[r2SCAN meta-GGA] tetragonal BaCuGa6 in P4/mmm: reflectance at 450 nm = 61 %, reflectance at 550 nm = 57 %, reflectance at 633 nm = 56 %, reflectance at 650 nm = 57 %
[r2SCAN meta-GGA] orthorhombic MgZrAgSn in Pmmm: reflectance at 450 nm = 47 %, reflectance at 550 nm = 47 %, reflectance at 633 nm = 48 %, reflectance at 650 nm = 49 %
[r2SCAN meta-GGA] hexagonal Sc2CSe in P63/mmc: reflectance at 450 nm = 36 %, reflectance at 550 nm = 41 %, reflectance at 633 nm = 42 %, reflectance at 650 nm = 42 %
[r2SCAN meta-GGA] tetragonal Sr4CaGe3 in I4/mcm: reflectance at 450 nm = 50 %, reflectance at 550 nm = 50 %, reflectance at 633 nm = 40 %, reflectance at 650 nm = 40 %
[r2SCAN meta-GGA] TiWMn2 in P4/mmm: reflectance at 450 nm = 63 %, reflectance at 550 nm = 64 %, reflectance at 633 nm = 62 %, reflectance at 650 nm = 62 %
[r2SCAN meta-GGA] tetragonal Y5SiSe4 in I4/m: reflectance at 450 nm = 25 %, reflectance at 550 nm = 25 %, reflectance at 633 nm = 18 %, reflectance at 650 nm = 16 %
[r²SCAN+rVV10] cubic NpBi in Fm-3m: reflectance at 450 nm = 39 %, reflectance at 550 nm = 38 %, reflectance at 633 nm = 39 %, reflectance at 650 nm = 39 %
[r2SCAN meta-GGA] monoclinic Ag8Zn2Sn in C2/m: reflectance at 450 nm = 72 %, reflectance at 550 nm = 71 %, reflectance at 633 nm = 70 %, reflectance at 650 nm = 70 %